Crystal & Method & Remark & Adsorption energy at the step foot, relative to the free atom (negative = bound) [eV] \\
\hline
isolated Ir adatom at an Al-alloyed B-type step edge on Ir(111) (Al in alternate edge sites) & r2SCAN+rVV10 & this method missed its lab check on metal adatoms; the adatom is metastable, as it's lower once it enters or rearranges the surface; the added element's arrangement is assumed & -6.474 \\
a single Cu adatom at a B step (with a triangular microfacet), with Ru in every second site of its edge, of Cu(111) & RPBE & the same calculation in r2SCAN+rVV10 missed its lab check on metal adatoms; the added element's arrangement is assumed & -2.951 \\
a single Ru adatom at an A step (with a square microfacet) of Pt(111) & GGA-PBEsol & the same calculation in r2SCAN+rVV10 missed its lab check on metal adatoms; the adatom is metastable, as it's lower once it enters or rearranges the surface & -6.451 \\
a single Ru adatom at a B step (with a triangular microfacet), with Mg in every third site of its edge, of Ru(0001) & RPBE & the same calculation in r2SCAN+rVV10 missed its lab check on metal adatoms; the adatom is metastable, as it's lower once it enters or rearranges the surface; functionals disagree on its spin; the added element's arrangement is assumed & -5.188 \\
single Ti adatom at a close-packed step of Mo(110) & RPBE & the same calculation in r2SCAN+rVV10 missed its lab check on metal adatoms & -5.340 \\
isolated Rh adatom at an Ru-alloyed B-type step edge on Rh(111) (Ru in alternate edge sites) & RPBE & the same calculation in r2SCAN+rVV10 missed its lab check on metal adatoms; the added element's arrangement is assumed & -4.606 \\
single Al adatom at an Co-substituted A-type step of Al(111), with every second edge atom replaced by Co & RPBE & the same calculation in r2SCAN+rVV10 missed its lab check on metal adatoms; the adatom is metastable, as it's lower once it enters or rearranges the surface; the clean slab's structure differs between functionals; the added element's arrangement is assumed & -2.807 \\